Simulation summary

According to r²SCAN, ZnHf$_2$Sb (P2$_1$/m, no. 11) has a D(E$_F$) with spin-orbit interaction of 0.44 per eV per atom.
At the r²SCAN level, NaBe2InF8 (C2/m) shows a conduction-band density-of-states effective mass of 0.89 mₑ, an electron effective density of states (Nc) at 300 K of 2.1e+19 cm⁻³, an energy separation to the next conduction band of 3.54 eV, an effective mass (holes) of 8.2 mₑ, a density-of-states mass m$_d$* for holes of 9.6 mₑ and a N$_V$ (300 K) of 7.5e+20 cm⁻³.
At the r2SCAN+rVV10 level, Rb3TlI4 (I4/mmm) shows a theoretical minimum vertical band gap in the presence of SOC of 2.83 eV.
According to HSE06, AuCu (Pm-3m, no. 221) has a theoretical energy gap of 0.00 eV.
According to r²SCAN, Au$_4$Pd$_2$La$_3$ (C2/m, no. 12) has an unscreened intraband plasma energy of 3.94 eV, a lowest unscreened intraband plasma energy over electric-field directions of 3.42 eV, an energy of the lowest plasmon mode of 11.07 eV, a −ε$_1$/ε$_2$ at 633 nm of 0.12, an opaque-surface solar absorptance α$_{sol}$ of 45 % and a luminous transmittance of a 10 nm thick film of 42 %.
According to r²SCAN, Mo$_6$TaTi (P4/mmm, no. 123) has an optical dielectric constant (real part, 633 nm) of -2.5 and an ε$_2$ at 633 nm of 27.
According to r²SCAN, Ni$_2$YBaP$_2$ (P-3m1, no. 164) has an interband ε$_2$ at 0.5 eV of 34, an interband ε$_2$ at 0.75 eV of 29, an interband ε$_2$ at 1 eV of 14, an interband ε$_2$ at 1.25 eV of 15, an interband ε$_2$ at 1.5 eV of 17 and an interband ε$_2$ at 2 eV of 8.7.
At the HSE06 level, USrBa$_2$O$_6$ (Fm-3m, no. 225) shows a theoretical direct gap E$_g$^dir of 4.23 eV, a theoretical SOC-corrected band gap of 3.87 eV and a theoretical minimum vertical band gap in the presence of SOC of 3.89 eV.
According to r²SCAN, Pt$_2$Pd$_2$Sr$_2$P$_3$ (I-4m2, no. 119) has a shortest Pt–P distance of 2.35 Å, a shortest Pd–P distance of 2.52 Å and a shortest Sr–P distance of 3.14 Å.
According to r²SCAN, GaNi$_2$Y$_2$ (C2/c, no. 15) has a volume-normalized absorption cross section of a small nanosphere in water (400–700 nm) of 19 μm²/μm³ and a volume-normalized absorption cross section of a small nanosphere in water (700–1350 nm) of 5.0 μm²/μm³.
At the HSE06 level, HfPdF$_6$ (R-3, no. 148) shows a theoretical direct gap E$_g$^dir of 4.46 eV.
According to r²SCAN, Cu$_3$PdY$_2$ (Pmm2, no. 25) has an optical dielectric constant (real part, 633 nm) of -10 and an ε$_2$ at 633 nm of 9.3.
At the r²SCAN level, Ca2Pd4SbAs3 (P-4m2) shows a V/N of 19.9 Å3/atom.
According to r²SCAN, RhCa$_3$C$_4$ (C2/m, no. 12) (remark: metallic, and in good metals electrons carry most of the heat) has a ratio of bulk modulus to shear modulus of 2.30, a compressional wave velocity of 5.72 km/s, a speed of sound (transverse waves) of 3.00 km/s, a Debye-averaged speed of sound of 3.36 km/s, a Debye temperature (Θ$_D$) of 396 K and a minimum lattice thermal conductivity of 1.0 W/mK.
According to r²SCAN, Ba5Ag4In (P4/mmm) has a per-atom electron population of the occupied In(5p) states of 2.8 and an E$_F$-referenced center of mass of the occupied In 5p partial DOS of -0.91 eV.
At the r2SCAN+rVV10 level, PuPb$_2$NaCl$_8$ (P2/m, no. 10) shows a saturation magnetization of 0.16 T.
At the r²SCAN level, ZnAg$_2$LaF$_8$ (P-1, no. 2) shows a saturation magnetization of 0.068 T and a spin polarization of the density of states at the Fermi level of -100 %.
According to r²SCAN, Bi$_2$Ni$_3$Se$_2$ (R-3m, no. 166) has a plasma frequency of 4.62 eV, a Fermi velocity v$_F$ (rms) of 6.02 ×10⁵ m/s, a ρ$_0$ × λ of 14.5 ×10⁻¹⁶ Ω m², a smallest principal plasma frequency of 4.55 eV, a maximum plasma energy ħω_p of 4.65 eV and a ρλ product along the best axis of 14.1 ×10⁻¹⁶ Ω m².
At the r2SCAN+U level, AlInMnF$_6$ (P312, no. 149) shows a m$_e$* (∥ ab) of 0.84 mₑ and a m$_e$*[001] of 1.2 mₑ.
At the HSE06 level, K5Mo4O14F (C2/c) shows a theoretical direct gap E$_g$^dir of 5.28 eV and a theoretical SOC-corrected band gap of 5.26 eV.
At the r2SCAN+rVV10 level, Tl$_2$GeOS$_2$ (P-1, no. 2) shows a per-atom electron population of the occupied Tl(6s) states of 1.8, an occupied Tl 6s band centre relative to the VBM of -3.97 eV, a per-atom electron population of the occupied Tl(6p) states of 0.7, an occupied Tl 6p band centre relative to the VBM of -2.55 eV, a per-atom electron population of the occupied Ge(4s) states of 0.9 and an occupied Ge 4s band centre relative to the VBM of -9.13 eV.
According to r²SCAN, Co$_3$Nd$_2$Ge$_5$ (Ibam, no. 72) has a plasma frequency of 2.59 eV, a Fermi velocity v$_F$ (rms) of 2.87 ×10⁵ m/s, a ρ$_0$ × λ of 23.3 ×10⁻¹⁶ Ω m², a smallest principal plasma frequency of 2.47 eV, a maximum plasma energy ħω_p of 2.72 eV and a ρλ product along the best axis of 22.6 ×10⁻¹⁶ Ω m².
At the r2SCAN+rVV10 level, UGeTe4 (Cmc21) shows a theoretical energy gap of 0.52 eV.
At the r²SCAN level, Fe$_4$BaB$_4$ (P4$_2$/n, no. 86) shows a 5d-projected local density of states at the Fermi level per eV per barium atom of 0.11, a 3d-projected local density of states at the Fermi level per eV per iron atom of 0.41 and a 2p-projected local density of states at the Fermi level per eV per boron atom of 0.077.